Simulation summary

Within PBEsol, a neutral Au vacancy defect in hexagonal intermetallic AuCu3 (space group P63/mmc, hexagonal) (in the gold-rich limit, using a cell of 24 atoms) (remark: doubtful) is found to have a defect formation energy of 1.69 eV.
A neutral Ge-on-Pt antisite defect (5-fold site) in tetragonal lanthanum platinum silver germanide (La2Pt3AgGe4) (space group P-4m2, tetragonal) (30-atom supercell, referenced to the pure elements) was studied in r2SCAN, where its defect formation energy equals 1.72 eV.